{"compound": "PtAl2", "space_group": "Fm-3m", "system": "(310) surface", "method": "r2SCAN+rVV10//rev-vdW-DF2", "remark": "not checked against measurements", "E_surf [J/m^2]": 2.02}
{"compound": "the aqueous reaction H2O + SiH3(GeH3) → SiH2(OH)(GeH3) + H2", "system": "undissociated molecules at 1 mol/L in pure water, no explicit solvent", "method": "PBE0-D3(BJ)/SMD//B3LYP-D4", "remark": "checked against only a few measurements", "ΔG_rxn at 25 °C [kJ/mol]": -42.6}
{"compound": "AlBrCl2(ads) → AlBrCl(ads) + Cl(ads) on Al3Sc(111) with mixed Al/Sc termination", "method": "rev-vdW-DF2", "remark": "this method puts whole depositions too far uphill", "reaction energy relative to isolated adsorbed species, without coadsorbate interactions [eV]": -0.12}
{"compound": "clean copper (111) surface", "system": "bis(cyclopentadienyl)ruthenium adsorbed on a full inhibitor layer of pyridine (bound by pyridine → C5H4N* + ½ H2; 4.7 per nm²), 1.48 nm² cell, gas at 10 Pa", "method": "transition-state theory on optB88-vdW//r2SCAN+rVV10", "remark": "not checked against measurements; with estimated vibrations", "log10 θ_eq of the intact molecule at 250 °C, neglecting reactions": -6.3}
{"compound": "4H-SiC", "space_group": "P63mc", "system": "Ca on Si's site, in its lowest form at each charge", "method": "r2SCAN meta-GGA", "remark": "not checked against measurements", "lowest principal elastic dipole moment at charge -1 and E_F = E_v (positive sign: defect expands the lattice) [eV]": 18.1, "intermediate principal double-force moment of the defect (elastic dipole, positive = expansive), charge -1, Fermi level at the top of the valence band [eV]": 20.5, "highest elastic dipole principal value for the defect with charge -1, Fermi level at the top of the valence band (expansion positive) [eV]": 20.9}
{"compound": "Si-O bond-breaking step in wet etching of Ga silicate by aqueous H3PO4 (cluster model Si(OH)3-OGa(OH)2(H2O))", "system": "3 further explicit waters, etchant at 1 mol/L, associative path", "method": "r2SCAN-D4/SMD//B3LYP-D4", "remark": "this method missed its lab check; the change with temperature is unreliable; the metal has fewer neighbors than in many solids, so may react far more easily than its film; the metal may hold too few waters; forms with a further bridge, which can be much lower, were left out", "log10(k_Eyring/s⁻¹) per bond at 80 °C with 1 mol/L etchant": 4.5, "log10(k_Eyring/s⁻¹) per bond at 160 °C with 1 mol/L etchant": 5.7}
{"compound": "gas-phase reaction VCp2 + H2O → VCp(OH) + CpH", "method": "ωB97M(2)//PBE0-D3(BJ)", "remark": "not checked against measurements", "heat of reaction at 298 K (ΔH, negative if exothermic) [kJ/mol]": 126.3}
{"compound": "elementary step *RhCl(CO)2 + *SiCl3 → *Rh(CO)2 + *SiCl4 on the Si-terminated RhSi(011) surface (MnP structure, b < a < c)", "method": "optB88-vdW//rev-vdW-DF2", "remark": "the same calculation in rev-vdW-DF2 missed its lab check; the path may rise further; only an estimate, as no saddle converged; the top lies below the separated reactants or products", "activation barrier from reactants adsorbed at infinite separation [eV]": 0.50}
{"compound": "gaseous Ru(CO)4(PF3)", "system": "name: tetracarbonyl(trifluorophosphine)ruthenium", "method": "ωB97X-D3(BJ)", "net Hirshfeld charge on the Ru atom [e]": 0.11, "lowest CO ligand charge (Hirshfeld) [e]": -0.06, "most positive Hirshfeld charge on a single CO ligand [e]": 0.01, "net Hirshfeld charge of the PF3 fragment [e]": -0.04}
{"compound": "hexafluoroacetylacetone (enol) adsorbed on bare Ge(100), with buckled dimers (p(2×2))", "system": "coverage 0.78 per nm², intact", "method": "r2SCAN+rVV10", "shortest C_ads–Ge_surf bond distance [Å]": 2.06, "shortest O_ads–Ge_surf bond distance [Å]": 1.89, "largest-magnitude change in C-C bond length on adsorption (signed) [Å]": 0.124, "largest Δd(C-O) on adsorption [Å]": 0.119, "largest Δd(O-H) on adsorption [Å]": -0.043}
{"compound": "clean AlN(11-20)", "system": "neutral Ge atom on Al's site, 1.07 nm² cell", "method": "r2SCAN+rVV10", "remark": "the reference has a trapped carrier, so it depends on that one's depth", "mean length of the Ge atom's bonds to the host (in the top atomic layer) [Å]": 1.90, "mean length of the Ge atom's bonds to the host (in the second atomic layer) [Å]": 1.88, "mean length of the Ge atom's bonds to the host (in the third atomic layer) [Å]": 1.88, "mean length of the Ge atom's bonds to the host (in the fourth atomic layer) [Å]": 1.88, "mean length of the Ge atom's bonds to the host (in the fifth atomic layer) [Å]": 1.88}
{"compound": "amorphous SiO2 with 4.1×10¹⁴ OH/cm²", "system": "HfCl4 adsorbed on a full inhibitor layer of CF3COOH (bound by CF3COOH + OH* → C2O2F3* + H2O; 3.4 per nm²), less one molecule per cell,, 1.45 nm² cell", "method": "optB88-vdW//r2SCAN+rVV10", "remark": "not checked against measurements; one patch of a glass that a learned potential made; the slab has a lower form", "molecular ΔE_ads (negative for binding) [eV]": -0.90}
{"compound": "native copper oxide modeled as Cu2O(100) with 5.6 bridging OH nm⁻²", "system": "reaction [C5H7O2]* + Ru(tmm)(CO)3 → [C5H7O2]Ru(tmm)(CO)2* + CO (Ru(tmm)(CO)3 = tricarbonyl(trimethylenemethane)ruthenium) at a full inhibitor layer of acetylacetone (enol) (bound by Hacac + OH* → C5H7O2* + H2O; 2.8 per nm²), 1.43 nm² cell", "method": "rev-vdW-DF2//r2SCAN+rVV10", "remark": "not checked against measurements; an unconfirmed saddle", "energy of the transition state with respect to the separated reactants [eV]": 1.81, "surface reaction barrier starting from the adsorbed state [eV]": 2.16}
{"compound": "in-layer S interstitial defect in free-standing ML 1T-HfS2", "method": "rev-vdW-DF2", "remark": "the same atoms are lower as another defect; depends on the cell's size; not checked against measurements", "binding energy of the free neutral atom to the sheet (positive if bound) [eV]": -0.40}
{"compound": "[YCl(H2O)7]²⁺ complex in water", "system": "dodecahedral, singlet", "method": "ωB97M-V/SMD//B3LYP-D4 with no outer waters", "highest occupied molecular orbital (HOMO) energy [eV]": -10.303, "LUMO energy level (E_LUMO, potentially a diffuse state) [eV]": 0.295, "Gibbs energy of solvation in a continuum solvent [kJ/mol]": -944.8, "total dipole moment (COM origin) [D]": 11.72}
{"compound": "chlorine atom adsorbed on the clean (110) facet of GaAs", "system": "coverage 0.74 per nm²", "method": "rev-vdW-DF2//r2SCAN+rVV10", "remark": "the same calculation in r2SCAN+rVV10 missed its lab check", "binding energy to the surface (negative if bound) [eV]": -2.62, "binding energy relative to ½ Cl2 (negative = more stable than ½ Cl2) [eV]": -1.20}